* EuAg2Zn2 [I4/mmm], on the lattice of CaAg2Zn2: PBEsol spin polarization near the Fermi level 51.95 %, largest on-site spin moment 6.797 μ_B
* TaMnIrAl [F-43m]: LAK formation energy from the elements -0.59 eV atom⁻¹
* InPOS3 [P1]: PBEsol formation energy from the elements -0.77 eV atom⁻¹
* LaPdAuZn [R3m]: SevenNet-l3i5 (machine-learned potential) mean atomic volume 21.8 Å³ per atom